DFT results

Hf2PtNi [No. 11] by mBEEF => density of states within about 0.2 eV of the Fermi level 0.536 states/eV per atom
YCuSi [No. 129], under an applied pressure of 6 GPa by LDA (VWN) => density of states within about 0.2 eV of the Fermi level 0.400 states/eV per atom
Nb3Co2PdSi3 [No. 156] by MS1 => density of states within about 0.2 eV of the Fermi level 0.423 states/eV per atom
CaLi2Al [No. 194] by PBEsol+D3(BJ) => density of states within about 0.2 eV of the Fermi level 0.554 states/eV per atom
HfPt7 [I4/mmm] by v2-sregTM => density of states within about 0.2 eV of the Fermi level 0.878 states/eV per atom
Mg2ScTiIr2Zn2 [No. 115], in the unit cell of Mg2TiVIr2Zn2 by r2SCAN+SOC => density of states within about 0.2 eV of the Fermi level 0.568 states/eV per atom
La2Pd3Au4 [Fmmm], -3% biaxial strain in the (100) plane by r²SCAN => density of states within about 0.2 eV of the Fermi level 0.394 states/eV per atom, energy relative to the unstrained cell 27.88 meV/atom, mean in-plane stress, positive in tension -7.743 GPa
CuPbH6 [R-3m] by TASK => density of states within about 0.2 eV of the Fermi level 0.147 states/eV per atom
Sc2TiZnN [No. 123], uniaxial strain ε = -4.5% along [001] by DFT-LDA => density of states within about 0.2 eV of the Fermi level 0.703 states/eV per atom, energy relative to the unstrained cell 31.52 meV/atom, uniaxial stress, positive in tension -15.11 GPa
NbWPtCu [No. 25] by HSE => density of states within about 0.2 eV of the Fermi level 0.516 states/eV per atom, mean Fermi velocity 5.110 10⁵ m/s
Ir2Co5 [No. 166], +0.75% equibiaxial strain in (0001) by r²SCAN => density of states within about 0.2 eV of the Fermi level 0.959 states/eV per atom, spin polarisation near the Fermi level -64.84 %, largest spin moment on one atom 1.982 μB
PdNb2Se6 [No. 12] by r2SCAN+D3(BJ) => density of states within about 0.2 eV of the Fermi level 0.152 states/eV per atom
CaCoRuGe2 [No. 119], uniaxial strain ε = +2.4% along [001] by DFT-LDA => density of states within about 0.2 eV of the Fermi level 0.604 states/eV per atom
BaCdCu2P2 [No. 164] by HSE => density of states within about 0.2 eV of the Fermi level 0.036 states/eV per atom
NbV3 [No. 129], in the unit cell of HfV3 by HISS+SOC (remark: doubtful: it relaxed to a cell whose proportions differ from the given one's by over 8%) => density of states within about 0.2 eV of the Fermi level 1.006 states/eV per atom
ordered In0.75Al0.25P [No. 166] by DFT-LDA (remark: doubtful) => density of states within about 0.2 eV of the Fermi level 0.494 states/eV per atom
Zr3O [No. 167], uniaxial ε_[11-20] = +2.25%, ε_⊥ = 0 by SCAN+rVV10 => density of states within about 0.2 eV of the Fermi level 0.410 states/eV per atom
In2BiS [No. 166] by r2SCAN+D4 => density of states within about 0.2 eV of the Fermi level 0.406 states/eV per atom
Co2PtAl4 [No. 44] by HSE03 => density of states within about 0.2 eV of the Fermi level 0.275 states/eV per atom
TaPtSi [No. 216] by GGA-PBEsol => density of states within about 0.2 eV of the Fermi level 1.201 states/eV per atom, mean Fermi velocity 2.646 10⁵ m/s, energy relative to the Pnma structure 432.6 meV/atom
Sc2SbTe [No. 166] by GAM => density of states within about 0.2 eV of the Fermi level 0.529 states/eV per atom, mean Fermi velocity 4.668 10⁵ m/s
θ-TaN [P-6m2], +4.5% shear strain between [1-100] and [11-20] by r2SCAN+SOC => density of states within about 0.2 eV of the Fermi level 0.016 states/eV per atom
Cu2AsCl [No. 156] by r2SCAN+D3(BJ) => density of states within about 0.2 eV of the Fermi level 0.388 states/eV per atom, mean Fermi velocity 4.822 10⁵ m/s
Ga2As2Se3Te3 [No. 10], uniaxial strain ε = +1% along [010] by WC => density of states within about 0.2 eV of the Fermi level 0.359 states/eV per atom
Y3Ag4Al2 [C2/m] by HSE => density of states within about 0.2 eV of the Fermi level 0.506 states/eV per atom
Cr5Re2 [I4/mmm] by vdW-DF2 => density of states within about 0.2 eV of the Fermi level 1.021 states/eV per atom
LaPt3 [No. 221] by rSCAN => density of states within about 0.2 eV of the Fermi level 0.548 states/eV per atom, mean Fermi velocity 4.696 10⁵ m/s
V4Pd [No. 69] by r²SCAN => density of states within about 0.2 eV of the Fermi level 1.191 states/eV per atom
Nb8Al [No. 139] by r2SCAN+SOC => density of states within about 0.2 eV of the Fermi level 1.030 states/eV per atom
Mn5CoNi [No. 160], +1% equibiaxial strain in (0001) by DFT-LDA => density of states within about 0.2 eV of the Fermi level 1.464 states/eV per atom
La4Ir3Ge [Pmm2], at 6 GPa by DFT-LDA => density of states within about 0.2 eV of the Fermi level 0.557 states/eV per atom
Cr3Ni [No. 223], +0.5% equibiaxial strain in (001) by r²SCAN => density of states within about 0.2 eV of the Fermi level 1.409 states/eV per atom, energy relative to the unstrained cell 0.936 meV/atom, mean in-plane stress, positive in tension 2.690 GPa